First-principles data

amorphous In-Ga-Zn-O (In:Ga:Zn = 3:1:1), O atom (bonded to 2 In and 2 Zn; 3.07 Å from the defect) at an O vacancy holding one H (charge +1; as H on metal; the missing O was bonded to 2 In, 1 Ga and 1 Zn; nearest metals Ga at 1.9 Å, In at 2.4 Å, In at 2.5 Å, Zn at 2.6 Å and In at 3.4 Å)
functional: HSE06 on r2SCAN geometries
remark: such values missed their lab check; a learned potential made the glass
oxygen-17 quadrupolar coupling C_Q: -2.68 MHz

amorphous indium-gallium oxide (1:5 In:Ga), O atom (bonded to 1 In and 2 Ga; 1.69 Å from the defect) at interstitial H (charge +1; as a hydroxyl; nearest metals Ga at 2.4 Å, Ga at 2.5 Å, In at 2.5 Å, Ga at 2.8 Å and Ga at 2.9 Å)
functional: HSE06 on r2SCAN geometries
remark: such values missed their lab check; a learned potential made the glass; the sign means little, as η is near 1
oxygen-17 quadrupolar coupling C_Q: 3.91 MHz

amorphous In-Ga-Zn-O (In:Ga:Zn = 4:2:3), O atom (bonded to 3 In and 1 Zn; to 2 In and 1 Zn without the defect; 3.26 Å from the defect) at interstitial H (charge -1; as a hydroxyl; nearest metals Zn at 2.3 Å, Ga at 2.3 Å, Zn at 2.6 Å, Zn at 2.7 Å and In at 2.7 Å)
functional: LAK on r2SCAN geometries
remark: such values missed their lab check; a learned potential made the glass; metals trap two of the electrons, and in HSE06 such forms are almost never as stable as charge +1; the sign means little, as η is near 1
oxygen-17 quadrupolar coupling C_Q: -2.97 MHz

amorphous In-Ga-Zn oxide (In:Ga:Zn = 2:3:1), O atom (bonded to 3 In and 1 Zn; 3.89 Å from the defect) at interstitial H (charge +1; as a hydroxyl; nearest metals Ga at 2.6 Å, In at 2.6 Å, Ga at 2.7 Å, In at 2.8 Å and In at 3.0 Å)
functional: LAK on r2SCAN geometries
remark: such values missed their lab check; a learned potential made the glass
oxygen-17 quadrupolar coupling C_Q: 1.84 MHz